Formula, Symmetry, System, Method, Remark, Quadrupole coupling eQVzz/h of ¹¹⁵In [MHz]
bixbyite In2O3, Ia-3, "N on O's site next to a vacancy of In, charge +1, spin 1/2, on the In site with 6 O at a mean 2.19 Å, about C1 symmetry, nucleus: In with 5 O at 2.08 to 2.22 Å, 3.43 Å from the atom with the most spin", DD-PBE0 on HSE06 geometries, "this charge is never the stable one; the sign means little, as η is near 1", 145